DFT results

Q: What does PET-MAD-S 1.6 (machine-learned potential) give for hexagonal AlLi (space group P-6m2)?
A: The V/N is 16.1 Å3/atom.